{"compound": "TiTaNbMo6", "space_group": "No. 149", "system": "(0001) plane strained biaxially by -1.5%", "method": "MACE-MPA-0 (machine-learned potential)", "strain energy [meV/atom]": 7.068, "mean in-plane stress (negative in compression) [GPa]": -4.639}
{"compound": "Sr4Au3Sb", "space_group": "No. 139", "system": "biaxially strained by +2% in the (001) plane, cell otherwise fixed", "method": "PET-OMAD-S (machine-learned potential)", "strain energy [meV/atom]": 6.662, "mean in-plane stress (negative in compression) [GPa]": 1.847}
{"compound": "Ru7Co", "space_group": "No. 225", "system": "(001) plane strained biaxially by +1.6%", "method": "PET-OMat-S (machine-learned potential)", "strain energy [meV/atom]": 8.619, "mean in-plane stress (negative in compression) [GPa]": 6.333}
{"compound": "CsRbV2N4", "space_group": "No. 216", "system": "biaxially strained by -3.6% in the (001) plane, cell otherwise fixed", "method": "r2SCAN", "strain energy [meV/atom]": 39.90, "mean in-plane stress (negative in compression) [GPa]": -10.50}
{"compound": "bcc metallic silver", "system": "uniaxial [001] strain of +2.4%", "method": "OFR2", "remark": "doubtful", "strain energy [meV/atom]": -3.472}
{"compound": "scandium sesquitelluride (Sc2Te3)", "space_group": "No. 70", "system": "biaxially strained by +1.5% in the (100) plane, cell otherwise fixed", "method": "r2SCAN", "strain energy [meV/atom]": 3.703, "mean in-plane stress (negative in compression) [GPa]": 1.333}
{"compound": "WTi2Mo2C5", "space_group": "No. 160", "system": "(0001) plane strained biaxially by -2.4%", "method": "PET-OMat-S (machine-learned potential)", "strain energy [meV/atom]": 18.02, "mean in-plane stress (negative in compression) [GPa]": -11.74}
{"compound": "tellurium(VI) oxide (TeO3)", "space_group": "No. 167", "system": "+6.75% [1-100]/[11-20] shear strain", "method": "PBEsol", "strain energy [meV/atom]": 18.07, "shearing stress [GPa]": 7.324}
{"compound": "Ti2Cu3", "space_group": "No. 139", "system": "(001) plane strained biaxially by -1%", "method": "r2SCAN", "remark": "doubtful", "strain energy [meV/atom]": 1.120, "mean in-plane stress (negative in compression) [GPa]": -1.442}
{"compound": "UMn2Ge2", "space_group": "No. 139", "system": "biaxially strained by +3.6% in the (001) plane, cell otherwise fixed", "method": "HSE06", "remark": "doubtful", "strain energy [meV/atom]": 26.01, "mean in-plane stress (negative in compression) [GPa]": 5.257}
{"compound": "WAlO4", "space_group": "C2/m", "system": "+3% biaxial strain in the (100) plane, other dimensions held", "method": "PBEsol", "strain energy [meV/atom]": 30.05, "mean in-plane stress (negative in compression) [GPa]": 15.65}
{"compound": "Pb6SSeTe4", "space_group": "Cm", "system": "-3% biaxial strain in the (100) plane", "method": "GFN1-xTB (tight binding)", "strain energy [meV/atom]": 26.15, "mean in-plane stress (negative in compression) [GPa]": -3.246}
{"compound": "TaMoRu3Co3", "space_group": "P-4m2", "system": "+1.5% shear strain between [100] and [001]", "method": "PET-OMat-S (machine-learned potential)", "strain energy [meV/atom]": 1.533, "shearing stress [GPa]": 2.453}
{"compound": "InSb3S2Te4", "space_group": "No. 6", "system": "biaxially strained by +2% in the (001) plane, cell otherwise fixed", "method": "rev-vdW-DF2", "strain energy [meV/atom]": 6.081, "mean in-plane stress (negative in compression) [GPa]": 1.588}
{"compound": "RbLi2BrCl2", "space_group": "Immm", "system": "-0.8% uniaxial strain along [010]", "method": "r2SCAN", "strain energy [meV/atom]": 0.118, "uniaxial normal stress (compression negative) [GPa]": -0.191}
{"compound": "TaNb3As2P2", "space_group": "Cm", "system": "+1.5% biaxial strain in the (001) plane", "method": "PET-OMat-S+D3(BJ) (machine-learned potential)", "strain energy [meV/atom]": 6.610, "mean in-plane stress (negative in compression) [GPa]": 4.177}
{"compound": "ScICl", "space_group": "No. 1", "system": "biaxially strained by +1.5% in the (001) plane, cell otherwise fixed", "method": "r2SCAN+D3(BJ)", "strain energy [meV/atom]": 2.464, "mean in-plane stress (negative in compression) [GPa]": 1.087}
{"compound": "BaAg2GeSe3S", "space_group": "No. 8", "system": "biaxially strained by +1.5% in the (010) plane, cell otherwise fixed", "method": "PET-MAD-S 1.6 (machine-learned potential)", "strain energy [meV/atom]": 3.311, "mean in-plane stress (negative in compression) [GPa]": 1.307}
{"compound": "CrVZrN3", "space_group": "No. 156", "system": "(0001) plane strained biaxially by +1.5%", "method": "LDA", "strain energy [meV/atom]": 6.104, "mean in-plane stress (negative in compression) [GPa]": 6.907}
{"compound": "BaSrAgBi", "space_group": "No. 216", "system": "(111) plane strained biaxially by +1%", "method": "r2SCAN0", "strain energy [meV/atom]": 0.882, "mean in-plane stress (negative in compression) [GPa]": 0.581}
{"compound": "Mg2SnS4", "space_group": "No. 121", "system": "(100) plane strained biaxially by +1.2%", "method": "LDA", "strain energy [meV/atom]": 0.720, "mean in-plane stress (negative in compression) [GPa]": 0.390}
{"compound": "RhBiSe", "space_group": "P213", "system": "+3% biaxial strain in the (111) plane", "method": "SevenNet-l3i5 (machine-learned potential)", "strain energy [meV/atom]": 14.76, "mean in-plane stress (negative in compression) [GPa]": 3.516}
{"compound": "W2Mo2SeTe7", "space_group": "No. 8", "system": "(100) plane strained biaxially by +2%", "method": "rev-vdW-DF2", "remark": "doubtful: two programs disagree under rev-vdW-DF2", "strain energy [meV/atom]": 9.195}
{"compound": "MoW5Ir4Ni2", "space_group": "No. 8", "system": "(001) plane strained biaxially by +2.4%", "method": "PET-OMAD-S (machine-learned potential)", "strain energy [meV/atom]": 18.67, "mean in-plane stress (negative in compression) [GPa]": 8.581}
{"compound": "Cs2AlGaC4O12", "space_group": "No. 2", "system": "uniaxial [100] strain of +2%", "method": "PET-OMat-S (machine-learned potential)", "strain energy [meV/atom]": 1.940, "uniaxial normal stress (compression negative) [GPa]": 2.252}
{"compound": "SiGe", "space_group": "P-4m2", "system": "+1% biaxial strain in the (100) plane", "method": "Tersoff (force field)", "strain energy [meV/atom]": 2.453, "mean in-plane stress (negative in compression) [GPa]": 1.820}
{"compound": "Ge2SeTe", "space_group": "No. 11", "system": "+1.12% [100]/[010] shear strain", "method": "r2SCAN+rVV10", "strain energy [meV/atom]": 0.526, "shearing stress [GPa]": 0.584}
{"compound": "Y2Zn17", "space_group": "No. 166", "system": "biaxially strained by +2.4% in the (0001) plane, cell otherwise fixed", "method": "MACE-MPA-0 (machine-learned potential)", "strain energy [meV/atom]": 10.04, "mean in-plane stress (negative in compression) [GPa]": 3.925}
{"compound": "SrHg2InBi", "space_group": "No. 12", "system": "(010) plane strained biaxially by -1%", "method": "BEEF-vdW", "strain energy [meV/atom]": 0.751, "mean in-plane stress (negative in compression) [GPa]": -0.388}
{"compound": "C6Cl4S4", "space_group": "P21/c", "system": "+1.2% uniaxial strain along [001]", "method": "SevenNet-l3i5+D3(BJ) (machine-learned potential)", "remark": "doubtful: it relaxed to a cell whose proportions differ from the given one's by over 8%", "strain energy [meV/atom]": 0.038, "uniaxial normal stress (compression negative) [GPa]": 0.058}
{"compound": "Hf2Zr2Al3", "space_group": "No. 191", "system": "biaxially strained by +2% in the (0001) plane, cell otherwise fixed", "method": "MACE-MPA-0 (machine-learned potential)", "strain energy [meV/atom]": 11.84, "mean in-plane stress (negative in compression) [GPa]": 4.601}
{"compound": "GaAl2As3", "space_group": "No. 156", "system": "(0001) plane strained biaxially by +3.6%", "method": "PET-OMat-S+D3(BJ) (machine-learned potential)", "strain energy [meV/atom]": 27.82, "mean in-plane stress (negative in compression) [GPa]": 5.132}